Calculations on a N–H defect pair (N<sub>Ge</sub>–H<sub>i</sub>) in diamond-cubic Ge (at the measured lattice, charge 0, atom: Ge with 1 N at 2.08 Å and 3 Ge at 2.43 to 2.51 Å, 2.1 Å from the defect) with r2SCAN meta-GGA yield a ground-state q<sub>Bader</sub>(Ge) of 0.38 e and a Bader charge difference Δq of Ge (defective minus pristine crystal) of 0.38 e.
With DFT (PBEsol), we obtain for ZrO<sub>2</sub>:(Y,Mo) in the polar Pca2₁ phase, on 12.5% and 6.25% of cation sites respectively (cell and ions relaxed to zero stress, single Zr<sub>26</sub>Y<sub>4</sub>Mo<sub>2</sub>O<sub>64</sub> SQS cell, single-domain state, 1 along the long axis, 3 along P measured from the fluorite phase) (remark: not checked against measurements) a second-order elastic constant C44 of 74 GPa, a second-order elastic constant C55 of 66 GPa and a second-order elastic constant C66 of 99 GPa.
With r2SCAN+rVV10, we obtain for SiH<sub>2</sub>I<sub>2</sub> on clean InP(110) (associative (non-dissociative) adsorption at 0.68 nm⁻²) (remark: at best metastable, as a reacted form is lower in r2SCAN+rVV10) a closest bonding distance of adsorbate I to surface In of 3.25 angstrom, a largest adsorption-induced change in I-Si bond length of 0.027 angstrom and a largest adsorption-induced change in Si-H bond length of -0.002 angstrom.
Calculations on 3C-SiC (space group F-43m) doped with 3.0×10²¹ cm⁻³ Te occupying 6.25% of the Si sites (periodically doped with neutral impurities, r2SCAN cell parameters from before doping, excluding SOC) with r2SCAN meta-GGA (remark: the same calculation in HSE06 missed its lab check) yield an optical m* for n-type carriers of 0.490 m_0 and a Drude plasma frequency of 4.13 eV.
With scalar-relativistic ωB97M-V, we obtain for an isolated neutral As–Mo atom pair (lowest electronic state obtained, classical binary collision, repulsive part of the potential only, energy in the centre-of-mass frame) (remark: not checked against measurements) a momentum transfer cross-section σ<sub>mt</sub> at a collision energy of 100 eV of 4.50 Å², a momentum transfer cross-section σ<sub>mt</sub> at a collision energy of 300 eV of 2.80 Å², a momentum transfer cross-section σ<sub>mt</sub> at a collision energy of 1000 eV of 1.49 Å² and a momentum transfer cross-section σ<sub>mt</sub> at a collision energy of 3000 eV of 0.803 Å².
With RPBE//rev-vdW-DF2, we obtain for Ni(111) with adsorbed CH<sub>3</sub>NHCHCH<sub>2</sub> (remark: the same calculation in rev-vdW-DF2 missed its lab check) an E<sub>ads</sub> (negative if bound) of -0.29 eV and an energy of formation from CH<sub>4</sub>(g), NH<sub>3</sub>(g) and H<sub>2</sub>(g) of 3.74 eV.
Calculations on a Cl atom (bonded to Si, and to Mg of the surface; one of 2 alike) of intact adsorbed SiH2Cl2 on bare MgO(100) (coverage 0.71 per nm²) with r2SCAN ΔSCF on r2SCAN+rVV10 geometries (remark: not checked against measurements; a bond of the surface opens) yield a chemical shift ΔE<sub>b</sub> of the chlorine 2p3/2 binding energy relative to chlorine bonded to silicon in SiH<sub>2</sub>Cl<sub>2</sub> vapour of -3.43 eV, an initial-state part of BE(Cl 2p3/2) − BE(2p3/2 of Si-bonded Cl in SiH<sub>2</sub>Cl<sub>2</sub> gas) of -2.15 eV and a Cl 2p3/2 final-state shift (screening part only) vs. Si-bonded Cl in SiH<sub>2</sub>Cl<sub>2</sub>(g) of -1.28 eV.
With r2SCAN meta-GGA, we obtain for an O atom (bonded to 1 In and 3 Ga; 2.62 Å from the defect) at an O vacancy holding two H (charge +2; as one H on metal and a hydroxyl; the missing O was bonded to 2 In, 1 Ga and 1 Zn; nearest metals In at 2.0 Å, Zn at 2.1 Å, Ga at 2.3 Å, In at 2.8 Å and Zn at 3.2 Å) in non-crystalline InGaZnO<sub>4</sub> (remark: not checked against measurements; a learned potential made the glass; without the cell's charged background, about 0.2 eV higher per unit of positive charge; with the core hole its sign may differ) an initial-state chemical shift of the O 1s binding energy from its mean in the defect-free film of 0.32 eV and an initial-state oxygen 1s core-electron binding energy minus that of the same atom without the defect of 0.12 eV.
With r2SCAN meta-GGA, we obtain for an O atom (neighbours Zn at 1.97 Å (which has 4 O), In at 2.06 Å (4 O), In at 2.08 Å (5 O); 2.55 Å from the defect) at interstitial H (charge -1; as H on metal; nearest metals Ga at 1.5 Å, Zn at 2.5 Å, In at 2.5 Å, Ga at 3.0 Å and Zn at 3.4 Å) in amorphous 1:3:2 indium-gallium-zinc oxide (remark: not checked against measurements; a learned potential made the glass; usually not the lowest form at this charge; without the cell's charged background, about 0.2 eV higher per unit of positive charge; with the core hole its sign may differ) an initial-state chemical shift of the O 1s binding energy from its mean in the defect-free film of -0.76 eV and an initial-state oxygen 1s core-electron binding energy minus that of the same atom without the defect of -1.14 eV.
With rev-vdW-DF2, we obtain for the reaction CHCHCHC* → CHCHCH* + C* on Si-terminated tetragonal WSi2(112) (remark: this method missed its lab check; the surface itself rearranges; the barrier may be too low, as DFT didn't follow the whole path; a much lower path may exist) a reaction barrier measured from the adsorbed reactant of 1.69 eV.
With transition-state theory on optB88-vdW//r2SCAN+rVV10, we obtain for bis(cyclopentadienyl)dimethylhafnium adsorbed on a full inhibitor layer of acetylacetone (enol) (bound by Hacac → C5H7O2* + ½ H2; 2.7 per nm²) on bare W(110) (1.48 nm² cell) (remark: not checked against measurements; with estimated vibrations) an Arrhenius activation energy for molecular desorption (250 °C) of 0.68 eV, a log10 of the first-order rate constant for molecular desorption in s⁻¹ at 150 °C of 9.6, a log10 of the first-order rate constant for molecular desorption in s⁻¹ at 250 °C of 11.2 and a log10 of the first-order rate constant for molecular desorption in s⁻¹ at 350 °C of 12.2.
Calculations on the reaction in which gaseous Ir(acac)(CO)₂ and SiH₂I₂ swap ligands to produce gaseous IrI(CO)₂ and SiH₂IOC(CH₃)(CHC(CH₃)(O)) (acac: acetylacetonate) with r2SCAN-D4//ωB97X-D3(BJ) (remark: not checked against measurements) yield a relative enthalpy ΔH of the singlet TS in step 2 of 2 at 298 K (separated reactants as zero) of 68.3 kJ/mol.
Calculations on dissociative electron capture by W(NH<sub>2</sub>)<sub>2</sub> in the gas phase giving W(NH<sub>2</sub>) + NH<sub>2</sub>⁻ with ωB97M-V//ωB97X-D3(BJ) (remark: not checked against measurements; a ground state's spin is unsure) yield a thermochemical threshold at 0 K of 3.17 eV.
With HSE06 hybrid DFT, we obtain for In_Hf near the a-HfO<sub>2</sub>/a-InGaZn<sub>4</sub>O<sub>7</sub> interface (distance to interface 1 = 0.7 Å, in a-HfO<sub>2</sub>, O coordination number 5) (remark: one site in one model; this method missed its lab check) an isotropic hyperfine coupling constant A<sub>iso</sub> of the 17O nucleus with the most spin density, charge state 0 of -42.7 MHz.
With r2SCAN-D4/SMD//B3LYP-D4, we obtain for H<sub>3</sub>PO<sub>4</sub>-mediated Sc–O bond scission in the Sc<sub>2</sub>O<sub>3</sub> model cluster Sc(OH)F(H<sub>2</sub>O)-OSc(OH)<sub>2</sub>(H<sub>2</sub>O) in water (3 additional explicit waters, etchant concentration 1 mol/L, via initial coordination of the entering group to the metal) (remark: this method missed its lab check; includes the metal's uptake of water; the metal may hold too few waters; forms with a further bridge, which can be much lower, were left out) a G<sub>rel</sub> of the reactant complex (RC) at 25 °C, with the infinitely separated reactants set to zero of -100.3 kJ/mol, a relative Gibbs energy of TS1 (Sc-O formation, 25 °C, separated reactants taken as zero) of -94.4 kJ/mol, a G<sub>rel</sub> of the 1st intermediate (intact bond, new metal-bound group other than H2O, T = 25 °C, referenced to separated reactants) of -136.7 kJ/mol, a relative Gibbs energy ΔG of INT2 (bond uncleaved, incoming non-water group bound to the metal, 25 °C, separated reactants as zero) of -112.5 kJ/mol and a ΔG<sub>PC</sub> relative to isolated reactants (T = 25 °C) of -112.2 kJ/mol.
Calculations on a C atom (in C2H6In; bonded to 3 H and In; one of 2 alike) of reacted InMe3 (split into C2H6In (on N) and CH3 (on Si)) on amorphous Si<sub>3</sub>N<sub>4</sub> bearing 4.3 NH<sub>2</sub> groups and 4.3 NH groups per square nanometer (surface concentration Γ = 0.86 nm⁻²) with HSE06 ΔSCF on r2SCAN+rVV10 geometries (remark: its lab check passed, but had no case like this; one small patch, and a learned potential made the glass; the surface is metastable, as it has a lower form; other products may be lower) yield a BE(C 1s) relative to E<sub>vac</sub> of the surface prior to adsorption (single-line experimental calibration) of 288.06 eV.
Calculations on an m-Hf<sub>0.5</sub>Zr<sub>0.5</sub>O<sub>2</sub> (100) slab in vacuum (P21/c, 6 cation layers) (ordered in alternate Hf and Zr planes, 2×1 simulation cell, zero adsorbate coverage) with one-shot HSE06 on r2SCAN+rVV10 orbitals and geometries (remark: not checked against measurements) yield a surface energy γ (mean of both faces) of 1.72 J/m2 and an energy measured from that of the bulk P21/c monoclinic structure of 490.3 meV per cation.
With r2SCAN+rVV10, we obtain for HfO<sub>2</sub>:(Lu,Nb) in the polar Pca2₁ phase, on 12.5% and 12.5% of cation sites respectively (cell and ions relaxed to zero stress, single Hf<sub>24</sub>Lu<sub>4</sub>Nb<sub>4</sub>O<sub>64</sub> SQS cell, single-domain state, 1 along the long axis, 3 along P measured from the fluorite phase) (remark: not checked against measurements) a second-order elastic constant C44 of 92 GPa, a second-order elastic constant C55 of 91 GPa and a second-order elastic constant C66 of 133 GPa.
With HSE06 hybrid DFT, we obtain for an O vacancy near the interface of HfSiO4 on Si(001) (5.7 Å into the amorphous HfSiO4 from interface 2, the lower (001) face of Si against HfSiO4, at a site bonded to 2 Si) (remark: one site in one model; one charge is only metastable; this method missed its lab check; includes rebonding) a ΔQ (+1/0) of 13.6 amu^½ Å.
With RPBE, we obtain for the L12 Al3Sc(111) / 8.1 Cl atoms per nm² / L12 Al3Sc(111) junction (listed from the bottom up, close-packed rows parallel, the two leads twinned) (remark: the same calculation in r2SCAN missed its lab check; an idealized interface; the parted faces rebuild; a small or negative work is unsure; a lower structure may exist) a minimum work of separation of -0.08 J/m2.
With r2SCAN+rVV10, we obtain for single Cr atom on freestanding 1T-ZrS<sub>2</sub> monolayer with two S vacancies at nearest sites on opposite faces (at the transition state for crossing the sheet) (remark: the spin state depends on the k-mesh) an atomic moment of chromium by Hirshfeld analysis of 3.78 Bohr magnetons and a spin moment of the whole cell (N↑ − N↓) of 4 Bohr magnetons.
With optB88-vdW//rev-vdW-DF2, we obtain for the fragmentation of surface-bound Al(iPr-amd)Cl₂ into AlCl₂ and iPr-amd adsorbates on the (110) face of CoAl (Al/Co-terminated) (iPr-amd: N,N'-diisopropylacetamidinate) (remark: this method puts whole depositions too far uphill; the program warned about an electronic state) a reaction energy with each species adsorbed separately of -0.02 eV.
With r2SCAN+rVV10, we obtain for a free-standing (-111) film of 8 cation layers cut from monoclinic (P21/c) HfO2 (bare) (remark: not checked against measurements) a surface stress along the 6.69 Å cell edge (tensile positive) of 3.92 N/m, a surface stress σ<sub>s</sub> perpendicular to the 6.69 Å cell vector (negative if compressive) of 2.40 N/m and an absolute in-plane shear surface stress parallel to the 6.69 Å cell edge of 0.10 N/m.
With r2SCAN on PBEsol geometries, we obtain for amorphous ZrAl (melt-quenched) (remark: a learned potential made the glass) a total DOS per atom at the Fermi energy of 0.70 states/(eV atom) and an energy above the Cmcm crystal of 0.209 eV/atom.